- HfZr2NbN4 (R-3m), (11-20) surface, 4.8 Å film: r2SCAN+SOC (remark: doubtful: it includes the strain energy of another functional's geometry) specific surface energy 2.77 J m⁻²
- VMn3Te8, isolated sheet: HSE06 workfunction 5.21 eV
- Ta2NbO6 (P42/mnm), neutral Nb vacancy (V_Nb), 36-atom host supercell: r2SCAN+SOC mean density of states in a window of roughly ±0.4 eV centred on EF 0.178 states/eV per atom
- RuNi5 (Amm2): HSE06 mean density of states in a window of roughly ±0.4 eV centred on EF 0.361 states/eV per atom, DOS spin polarization near EF -31.02 %, highest spin magnetic moment among all atomic sites 1.782 μ_B
- Y2MnSe4 (I41/amd): r2SCAN calculated maximum bandgap in the neighbourhood of the Fermi energy 1.101 eV, calculated gap between the highest occupied and lowest unoccupied levels 1.101 eV
- BaPdInGa (R3m): HSE06 calculated band gap 0.00 eV
- Y6AuSe5 (C2/m): r2SCAN+SOC mean density of states in a window of roughly ±0.4 eV centred on EF 0.349 states/eV per atom
- galena (PbS) (Fm-3m), Mg substituting for Pb, 6.25% Mg: HSE06 lattice parameter a 5.930 Å, mean dopant–neighbour distance over the 6 closest atoms 2.769 Å, relative variation of the volume per atom -1.941 %
- Li2AgMnCl6 (P1), neutral Mn on the Li site (Mn_Li) (site 2 of 2), 30-atom host supercell: r2SCAN+rVV10 net spin magnetic moment per cell 18 μ_B, highest spin magnetic moment among all atomic sites 4.524 μ_B
- NbW3Mo6(010) surface (P21/m), 6.7 Å thick layer: HSE06 (remark: doubtful: it includes the strain energy of another functional's geometry) specific surface energy 3.48 J m⁻²
- ThOI2 (R3m): r2SCAN+rVV10+SOC calculated maximum bandgap in the neighbourhood of the Fermi energy 1.461 eV, calculated gap between the highest occupied and lowest unoccupied levels 1.461 eV
- TaWMo3N5 (P3m1), neutral Ta on the W site (Ta_W), 40-atom host supercell: HSE06 mean density of states in a window of roughly ±0.4 eV centred on EF 0.350 states/eV per atom
- Zn6AgTi7O21 (P1), close pair: r2SCAN+D3(BJ) defect pairing energy (negative when pairing is favourable) -0.285 eV
- Ni3Sb (I4/mmm): PET-OMat-S (machine-learned potential) (remark: without LO-TO splitting) top zone-centre optical mode 244 1/cm
- MgFe6Ge4(10-11) surface (R-3m), 12.6 Å thick layer: r2SCAN (remark: doubtful) workfunction 3.89 eV
- Zr4Rh4Sb3As (P-43m): GAM (remark: doubtful) mean clamped-ion dielectric constant 17.41, n_avg (long-wavelength limit, mean over directions) 4.173
- Sc2RuNi(110) surface (P4/mmm), 13.5 Å thick layer: r2SCAN mean density of states in a window of roughly ±0.2 eV centred on EF 0.540 states/eV per atom
- Mg2Mo3O8 (P63mc), Sc substituting for Mo, 1 in 6: PBEsol+DMFT (remark: doubtful: a label or description may not fit the structure that was computed) largest screened d-shell local moment in the paramagnetic phase 0.299 μ_B, largest instantaneous d-shell magnetic moment 1.589 μ_B
- Cu3NbSeTe3 (R3m), P atom occupying a Se lattice site (P_Se), 1/4 substitution: HSE06 (remark: doubtful: it includes the strain energy of another functional's geometry) substitution energy 1.82 eV
- La3PdZn (C2/m), (110) surface, 10.4 Å film: PBEsol mean density of states in a window of roughly ±0.2 eV centred on EF 1.023 states/eV per atom
- MoNi4 (C2/m): PBEsol mean density of states in a window of roughly ±0.4 eV centred on EF 1.446 states/eV per atom, DOS spin polarization near EF -37.86 %, G_VRH 73.13 GPa, Young's modulus (Voigt–Reuss–Hill average) 198.0 GPa, highest spin magnetic moment among all atomic sites 0.568 μ_B, isotropic Poisson ratio (VRH) 0.354; vs measured: Ni0.8Mo0.2 (alloy, Fm-3m): Young's modulus 189 GPa (film, electrodeposited, 29 wt% Mo, about 6 nm grains, nanoindentation)
- Ca2Pd4AlGe3 (P-4m2), Pb atom occupying an Al lattice site (Pb_Al), 1/4 substitution: AM05 mean density of states in a window of roughly ±0.4 eV centred on EF 0.505 states/eV per atom
- AcZnPO (P4/nmm): PBEsol wavenumber of the lowest-lying optical phonon at the Brillouin zone centre (negative if imaginary) 64.92 1/cm
- BaSrAl2 (Cmcm): r2SCAN (remark: doubtful: it includes the strain energy of another functional's geometry) formation energy per atom -0.24 eV atom⁻¹
- SrSnS3(11-20) surface (R-3), 6.8 Å thick layer: PBEsol calculated lowest direct bandgap 1.413 eV
- Sr2InSn (P21/m), (100) surface, 18.7 Å film: HSE06 mean density of states in a window of roughly ±0.2 eV centred on EF 0.409 states/eV per atom
- PdNiSn4 (P21/c), (010) surface, 7.0 Å film: HSE03 (remark: doubtful: it includes the strain energy of another functional's geometry) specific surface energy 0.60 J m⁻²
- InCuHfSe3 (Cmcm), Pb atom occupying an In lattice site (Pb_In), 1/6 substitution: DSH calculated gap between the highest occupied and lowest unoccupied levels 0.000 eV, highest spin magnetic moment among all atomic sites 0.097 μ_B
- Au5Cu (P-62m): EAM (force field) average volume per atom 16.2 Å3/atom
- FrRbMnF6 (F-43m): r2SCAN effective mass of electrons 3.95 m₀
- PdCuAu3 (Cm): PET-OMAD-S (machine-learned potential) formation energy per atom -0.07 eV atom⁻¹
- AlIn3SbTe3 (Immm): WC mean density of states in a window of roughly ±0.4 eV centred on EF 0.348 states/eV per atom